First-principles data

| Compound | Symmetry | Functional | Result |
|---|---|---|---|
| CuCoYGe₂ | I4̄m2 | DFT-r2SCAN | Bader partial charge averaged over Y sites 1.71 e; Bader partial charge averaged over Co sites -0.13 e; Bader partial charge averaged over Cu sites -0.21 e; Bader partial charge averaged over Ge sites -0.69 e |
| Ca3RhGe3 | Cmcm | DFT-r2SCAN | Bader partial charge averaged over Ca sites 1.35 e; Bader partial charge averaged over Rh sites -0.96 e; Bader partial charge averaged over Ge sites -1.03 e |
| In₂Ba₂Ge₂As | C2/m | DFT-r2SCAN | Bader partial charge averaged over Ba sites 1.27 e; Bader partial charge averaged over In sites 0.13 e; Bader partial charge averaged over Ge sites -0.71 e; Bader partial charge averaged over As sites -1.39 e |
| Hg₂NaKBr₆ | R3̄ | r2SCAN+rVV10 | Bader partial charge averaged over K sites 0.84 e; Bader partial charge averaged over Na sites 0.87 e; Bader partial charge averaged over Hg sites 0.72 e; Bader partial charge averaged over Br sites -0.52 e |
| DyRbO₂ | R3̄m | DFT-r2SCAN | Bader partial charge averaged over Rb sites 0.81 e; Bader partial charge averaged over Dy sites 2.12 e; Bader partial charge averaged over O sites -1.46 e |
| Pd9Au2Sn | P4/mmm | DFT-r2SCAN | Bader partial charge averaged over Pd sites -0.07 e; Bader partial charge averaged over Au sites -0.17 e; Bader partial charge averaged over Sn sites 0.93 e |
| ThFe5P3 | Pnma | DFT-r2SCAN | Bader partial charge averaged over Th sites 1.75 e; Bader partial charge averaged over Fe sites 0.36 e; Bader partial charge averaged over P sites -1.18 e |
| GaIn₂La₉ | P4/mmm | DFT-r2SCAN | Bader partial charge averaged over La sites 0.57 e; Bader partial charge averaged over In sites -1.72 e; Bader partial charge averaged over Ga sites -1.68 e |
| RuRh₂O₆ | P4₂/mnm | DFT-r2SCAN | Bader partial charge averaged over Rh sites 1.64 e; Bader partial charge averaged over Ru sites 2.00 e; Bader partial charge averaged over O sites -0.88 e |
| AgKF₅ | C2/m | DFT-r2SCAN | Bader partial charge averaged over K sites 0.92 e; Bader partial charge averaged over Ag sites 1.80 e; Bader partial charge averaged over F sites -0.54 e |
| La₃P₂S | P3̄m1 | r2SCAN+rVV10 | Bader partial charge averaged over La sites 1.68 e; Bader partial charge averaged over P sites -1.78 e; Bader partial charge averaged over S sites -1.46 e |
| Ce3RhPt2InPb2 | Amm2 | DFT-r2SCAN | Bader partial charge averaged over Ce sites 1.49 e; Bader partial charge averaged over Rh sites -0.97 e; Bader partial charge averaged over Pt sites -1.55 e; Bader partial charge averaged over In sites 0.08 e; Bader partial charge averaged over Pb sites -0.25 e |